Simulation summary

HSE06 run on Pb3Gd8O8 (space group C2/m) finished: calculated band gap = 0.0 eV
HSE06 run on La2CoCrO6 (space group R-3) finished: calculated band gap = 3.0 eV
r2SCAN run on HfWFe4 (space group F-43m) finished: calculated band gap = 0.0 eV
HSE06 run on Rb2Pb2Te2S (space group C2/m) finished: calculated band gap = 1.5 eV
HSE06 run on KMnScS3 (space group Cmcm) finished: calculated band gap = 2.8 eV
HSE06 run on KCu5V3O13 (space group P-1) finished: calculated band gap = 3.3 eV
r²SCAN+rVV10 run on KSrSbS4 (space group P21/m) finished: calculated band gap = 2.4 eV
r2SCAN run on CuAu8Ga2 (space group C2/m) finished: calculated band gap = 0.0 eV
HSE06 run on CuOsBr6 (space group C2/m) finished: calculated band gap = 1.6 eV
HSE06 run on MnSnF4 (space group I41md) finished: calculated band gap = 4.6 eV
r2SCAN run on KGeIO6 (space group P312) finished: calculated band gap = 3.5 eV
HSE06 run on K9Sm3Si12O32F2 (space group P-1) (remark: 4f levels left out) finished: calculated band gap = 6.3 eV
HSE06 run on LiAgHg2Br6 (space group R-3) finished: calculated band gap = 2.5 eV
HSE06 run on LiGaSi2O6 clinopyroxene (space group C2/c) finished: calculated band gap = 6.5 eV
r²SCAN+rVV10 run on KEuHgBi (space group F-43m) finished: calculated band gap = 0.3 eV
HSE06 run on Cs2Mo3O9(TeO3) (space group P63) finished: calculated band gap = 3.9 eV